DFT results

1. a-InGaZnO (In:Ga:Zn = 2:2:1), O atom (bonded to 1 In, 1 Ga and 2 Zn; 2.82 Å from the defect) at interstitial H (charge +1; as a hydroxyl; nearest metals Zn at 2.3 Å, Zn at 2.5 Å, In at 2.7 Å, Ga at 2.9 Å and Ga at 3.0 Å): HSE06 on r2SCAN geometries (remark: such values missed their lab check; a learned potential made the glass; includes a lasting rearrangement of the glass) nuclear quadrupole coupling constant C_Q of ¹⁷O 2.70 MHz
2. gaseous IrH(C2H4)(acac)Cl, acac: acetylacetonate: ωB97X-D3(BJ) electric dipole magnitude 6.11 D